DFT results

Compound, System, Theory, Remark, Result
the reaction Ti(CH3NCH2)* → Ti* + CH3NCH2* on Si/Ti-terminated C54-TiSi2(131) (axes a < b < c), -, r2SCAN+rVV10//rev-vdW-DF2, this method puts whole depositions too far uphill, "reaction energy relative to isolated adsorbed species, without coadsorbate interactions 0.35 eV"
I in place of one Ni atom 5.2 Å below the ferromagnetic Ni(100) surface, -, rev-vdW-DF2, -, perpendicular height of iodine measured from the outermost atoms of the clean surface -5.12 Å; shift of I from its lattice site 0.08 Å; r(I–nearest Ni) 2.53 Å; Bader charge on I 0.10 e; change in the total magnetic moment of the slab -2.4 μB; Δr_max (host atoms) 0.19 Å
polar orthorhombic (Pca21) HfO2 with Y on 6.25% of the cation sites and compensating vacancies on 1.56% of the O sites, "(001) thin film, -2% epitaxial strain, one Hf30Y2O63 SQS supercell, lowest unconstrained path found for ferroelectric switching of 32 f.u.", DFT-r2SCAN, not checked against measurements; the path passes a structure below both polar states, polarisation switching barrier 29.6 meV per formula unit
film of SiO2 on (001) Si0.5Ge0.5 fully strained to Si, Si atom (bonded to 3 O at 1.64 to 1.65 Å and 1 Si at 2.63 Å; 1.3 Å from the defect's centre; 3.1 Å into the amorphous SiO2 from the interface) at an O vacancy (charge 0; 3.0 Å into the amorphous SiO2 from the interface) in a stack, r2SCAN ΔSCF on HSE06 geometries, atoms' shifts narrowly missed their lab check; one small model of the interface; the alloy is an ordered stand-in; a final state kept from drawing electrons into an empty level; the frozen core made Si's shifts 12% too large in test molecules, XPS binding-energy shift of Si 2p from the same atom's defect-free value -0.71 eV